Computed values

optB88-vdW run on AgCu5RhTa [P4/mmm] (remark: doubtful: the cells may differ in a second way, such as a distortion that only some of them made, so their differences needn't come from the stated change) finished: DOS near E_F (about ±0.4 eV) = 0.680 states/eV per atom
AM05 run on Ca2LaSe3 [P-3m1], S_Se defect (next to 3 Ca and 3 La), 1 in 12 (remark: doubtful: it includes the strain energy of another functional's geometry) finished: substitution energy = -0.3 eV